Computed values

We ran GGA-PBEsol on neutral interstitial Sr in In7Sr2Ge in P-4m2, #115 (30 atoms per supercell, pure elements as reference) and found that its energy of formation is 2.28 eV.

We ran HSE06+D3(BJ) on VTi2HfSe8 in P2/m, #10 and found that its DOS within ~0.4 eV of E_F is 0.213 states/eV per atom, its spin polarization near the Fermi level is 38.93 % and its maximum local spin moment is 1.719 μB.

We ran WC on the InBiS3 (001) surface in Pnma, #62 (19.5 Å thick) and found that its ionization potential (IP) is 5.90 eV.

When a neutral Te antisite on the Se site in Pb6S3Se2Te in P-3m1, #164 (36 atoms per supercell) is calculated with PBE0, the theoretical largest gap near E_F is 1.386 eV and the theoretical E_gap (HOMO-LUMO) is 1.386 eV.

When the Cr2Zr3N5 (100) surface in C2/m, #12 (4.4 Å thick) is calculated with HSE (remark: doubtful: it includes the strain energy of another functional's geometry), the γ_surf is 2.25 J/m².

We ran SevenNet-l3i5 (machine-learned potential) on HfZrNiGeSi in Cm and found that its isotropic shear modulus μ (Hill approximation) is 66.09 GPa, its VRH-averaged elastic modulus E is 173.8 GPa, its frequency of the highest optical mode at Γ in the computed cell is 396.6 cm-1, its mixing energy relative to Hf2NiGeSi and Zr2NiGeSi in the C2/m structure is -1.522 meV/atom, its Hill-averaged Poisson ratio is 0.315 and its isotropic aggregate V_P is 5.296 km s⁻¹.

We ran PET-OMat-S (machine-learned potential) on FeMgF4 in C2/c, #15 and found that its mean atomic volume is 11.7 A^3/atom.

We ran r2SCAN+D4 on the InCaCsBr6 (11-20) surface in P312, #149 (14.4 Å thick) and found that its E_vac − E_CBM is 4.18 eV.

When a (001) film of ScTiIr (about 8 Å thick (on the ordered crystal's own axes), with Y for the outermost Sc) is calculated with r²SCAN, the total magnetic moment per atom is 0.16 μB/atom.

We ran PET-OMAD-S (machine-learned potential) on BiNiSrBaO6 in I-4m2, #119 and found that its mean atomic volume is 13.1 A^3/atom.

When Rh2Cu5NiPd4 in I4mm is calculated with PET-OMat-S (machine-learned potential), the bulk modulus B is 163 GPa.

We ran GGA-PBEsol on TiGa2O5 in Cmcm, #63 and found that its ΔE_f is -2.38 eV per atom.

When Al at the W position in WNiO4 in P2/c, #13 (25% Al doping) is calculated with GGA-PBEsol (remark: not the ground state), the total magnetization of the cell is 5 μB and the maximum local spin moment is 1.336 μB.

When the (001) surface of CrNi4 in I4/m (6.9 Å film) is calculated with LDA, the total magnetic moment per atom is 0.31 μB/atom.

We ran PET-OMat-S (machine-learned potential) on a neutral Ti vacancy (site 2 of 2) in TiSi2C3 in Cm (48-atom cell, from the pure elements) and found that its energy of formation is 5.74 eV.

We ran PET-OMAD-S (machine-learned potential) on a neutral C interstitial in MoPt2SiGe2 in Pmc21 (24-atom cell, from the pure elements) and found that its energy of formation is 2.23 eV.

When the Hf4GePN2 (11-20) surface in P-6m2, #187 (6.6 Å thick) is calculated with GGA-PBEsol, the DOS within ~0.2 eV of E_F is 0.526 states/eV per atom.

When the (11-20) surface of Na3LaCl6 in R-3 (10.5 Å film) is calculated with optB86b-vdW (remark: doubtful: it includes the strain energy of another functional's geometry), the γ_surf is 0.39 J/m².

We ran HSE on the Fe2NbTi3 (110) surface in P4/mmm, #123 (8.3 Å thick) and found that its theoretical band gap E_g is 0.00 eV.

We ran GGA-PBEsol on ordered Zr0.5Ti0.5CoGe in Cm, #8 and found that its theoretical band gap E_g is 0.00 eV.

When the GaPd2Sc (110) surface in Fm-3m, #225 (11.1 Å thick) is calculated with r²SCAN, the ⟨d_NN⟩ is 2.683 Å, the slab thickness between the outermost nuclei is 9.104 Å and the closest atom–atom distance is 2.616 Å.

When Sn4Si2Ge5N in Amm2, #38 (well-separated dopants) is calculated with HSE (remark: doubtful: it includes the strain energy of another functional's geometry), the pairwise interaction energy ΔE_int (positive = repulsive) is -0.276 eV.

When AgCuAl in I4mm is calculated with MACE-MPA-0 (machine-learned potential) (remark: without LO-TO splitting), the highest-frequency Γ mode without LO–TO splitting is 230 cm-1.

When a neutral vacant Pt site (site 1 of 4) in Al9CuNiPt4 in Cm, #8 (45 atoms per supercell) is calculated with GGA-PBEsol, the DOS within ~0.4 eV of E_F is 0.442 states/eV per atom.